First-principles data

## Fe2Ni in P-3m1, no. 164
DFT-PBEsol results
V/N: 11.0 Å3/atom

## ordered AlSe0.5S0.5, 2D sheet
WC results
calculated minimum direct band gap: 2.615 eV

## Cd3ZnSe4 in Pc
DFT (LDA) results
remark: doubtful: it includes the strain energy of another functional's geometry
relative energy E_rel (reference: P21 ordering): 2.855 meV atom⁻¹

## CoPt2NiSi4 in Pm, -2% biaxial strain in the (010) plane
DFT-r2SCAN results
remark: doubtful: the average over energy may be far from the value at the Fermi level itself, and can even change the other way
density of electronic states g(E) within roughly 0.2 eV on either side of the Fermi level: 0.272 states/eV per atom

## PdCuIn4 in I422, no. 97
DFT-PBEsol results
V/N: 19.5 Å3/atom

## WTi3S3Se5 in Pm, no. 6
PBE+D3(BJ) results
a: 5.827 Å
cell parameter along the b axis: 3.336 Å
unit cell dimension c: 12.14 Å
crystallographic density Dx: 5.758 g/cm³
average nearest-neighbour interatomic distance: 2.459 Å
cell angle beta (conventional cell): 90.81 deg

## SnIn2S2Te2 in I-4m2, no. 119
DFT-PBE results
formation enthalpy: -0.22 eV per atom

## ordered Ga0.8In0.2N in R-3m, no. 166, -0.5% biaxial strain in the (0001) plane
DFT-PBEsol results
energy difference ΔE with respect to the unstrained lattice: 0.821 meV atom⁻¹
average in-plane stress (σxx + σyy)/2 (tensile > 0): -2.662 GPa

## BaLaCrO4 in Cmcm, no. 63
PBE+U results
V/N: 14.5 Å3/atom

## PtPdGeSi in Pm, -3% uniaxial strain along [100]
DFT-PBE results
density of electronic states g(E) within roughly 0.2 eV on either side of the Fermi level: 0.251 states/eV per atom

## Sr5Mn2InO10 in I4/mmm
DFT-r2SCAN results
net magnetic moment μ: 0.39 μB/atom

## SrAl2Si2 in P-3m1, no. 164, +3% biaxial strain in the (0001) plane
DFT-PBEsol results
density of electronic states g(E) within roughly 0.2 eV on either side of the Fermi level: 0.187 states/eV per atom

## InAlPSb in Pmm2, on the lattice of InGaPSb
DFT-PBE results
remark: without LO-TO splitting
highest Γ-point phonon frequency: 343 cm-1

## Y2ScInN4 in P2/m, no. 10
DFT-r2SCAN results
V/N: 13.4 Å3/atom

## Al4NPSb2 in R3m
DFT-PBE results
V/N: 22.7 Å3/atom

## Nb7Pt6 in R-3m, on the lattice of Nb7Ni6
RPBE results
density of electronic states g(E) within roughly 0.4 eV on either side of the Fermi level: 0.701 states/eV per atom